DFT results

With N12, we obtain for Ta4GeSiN2 (space group P-6m2) an average DOS within approximately ±0.2 eV of the Fermi level of 0.421 states/eV per atom.
Calculations on the hafnium vanadium germanide HfVGe2 (space group Imm2) with MS-PBEl (remark: doubtful: the cell isn't fully relaxed) yield an average DOS within approximately ±0.2 eV of the Fermi level of 0.861 states/eV per atom and a Fermi velocity averaged over the Fermi surface of 2.307 10⁵ m/s.